Calculations on the Na_Al defect in wurtzite aluminum nitride (P63mc) (charge -1, spin 1/2, about Cs symmetry, nucleus: Al with 4 N at 1.81 to 1.91 Å, 5.12 Å from the atom with the most spin, mean of 2 alike) with HSE06 hybrid DFT (remark: the isotropic part lacks core polarization) yield a smallest-magnitude principal value of the ²⁷Al hyperfine tensor of -0.88 MHz, a ²⁷Al principal hyperfine constant A_ii (middle in magnitude) of -1.78 MHz and a largest-magnitude principal component of A(²⁷Al) of -1.84 MHz.